First-principles data

non-polar orthorhombic (Pbcn) HfO2 with uncompensated vacancies on 4.69% of the O sites (Hf32O61 supercell, zero stress) was studied in GGA-PBEsol (remark: not checked against measurements), where its energy referenced to the polar Pca21 structure equals 99.3 meV per formula unit.
Vacancy-assisted silicon migration in ZrN (zirconium nitride) (Fm-3m) (at a N lattice site with a paired N vacancy, rich limits bounded by the pure elements or by spontaneously forming vacancies, no competing compounds included) was studied in optB86b-vdW on r2SCAN geometries (remark: the same calculation in r2SCAN missed its lab check; diffusion in real samples may be far faster), where its Ea for diffusion, equilibrium cv, Zr-rich equals 3.22 eV and its Ea for diffusion, equilibrium cv, N-rich equals 6.04 eV.
A substitutional zirconium impurity at the gallium site in GaP (gallium phosphide) (+1 charge state, 1 × 10²⁰ defects per cm³, excluding phonon scattering by free carriers) was studied in HSE06 (partly with r2SCAN force constants) + T-matrix and Boltzmann transport (remark: the same calculation in r2SCAN missed its lab check on dopants that give free carriers; from a small supercell, whose images affect the defect strongly), where its κ_lat at 300 K with the defects modeled as pure mass disorder equals 94.7 W/m·K.
Within PBEsol + Boltzmann transport with a constant mean free path, Li2AuGa intermetallic (F-43m) (DFT-r2SCAN optimised crystal structure) (remark: the same calculation in r2SCAN missed its lab check) is found to have an apparent carrier concentration from the magnitude of the mean Hall coefficient at 295 K of 11.6 ×10²² cm⁻³ and a μH(295 K) per nm of mean free path of 0.602 cm²/(V s).
Within r2SCAN-D4//PBE0-D3(BJ), the gas-phase reaction Zr(MeCp)(OiPr)3 → Zr(MeCp)H(OiPr)2 + Me2CO (remark: not checked against measurements) is found to have an enthalpy change of the reaction at 298 K of 206.1 kJ mol⁻¹.
the gas-phase reaction Al(MeCp)I2 → Al(MeCp)I + I was studied in RPBE//PBE0-D3(BJ) (remark: not checked against measurements), where its molar reaction enthalpy at 298 K equals 261.5 kJ mol⁻¹.
Within RPBE//r2SCAN+rVV10, the reaction ZrI3* + F* + HI(g) → ZrI4* + HF(g) at a top Zr atom (originally bonded to already come out onto the surface, 6.4 Å from its site, and has 6 F) on fluorinated (-111) facet of m-ZrO2 carrying 18.0 F per square nanometre (1.33 nm² supercell with the surface rebuilt) (remark: not checked against measurements; a state may be metastable; includes a rearrangement of the surface; the surface has many rebuilt forms, and lower ones may exist; the surface is metastable, as it has a lower form) is found to have a reaction energy of ligand uptake of 0.82 eV.
a single gas-phase pair of neutral Hg and Tl atoms (lowest electronic state found, relative to the separated-atom limit) was studied in scalar-relativistic MP2 (remark: not checked against measurements; lacks spin-orbit coupling, which matters here), where its interatomic potential at 2 Å equals 5.497 eV, its interatomic potential at 2.2 Å equals 2.010 eV, its interatomic potential at 2.4 Å equals 0.553 eV, its interatomic potential at 2.6 Å equals -0.028 eV and its interatomic potential at 2.8 Å equals -0.233 eV.